[GGA-PBEsol] Mg2IrAl3 intermetallic in #166: elastic constant C33 = 246.3 GPa, elastic constant C44 = 73.34 GPa, Drude plasma energy (mean over directions) = 4.555 eV, Drude plasma energy (in the basal plane) = 4.447 eV, Drude plasma energy (along c) = 4.763 eV, resistivity times mean free path, ρλ (mean over directions) = 16.50 10⁻¹⁶ Ω m²
[HSE] CoPt2Pd2 intermetallic in #107: magnetic moment = 0.67 μB per atom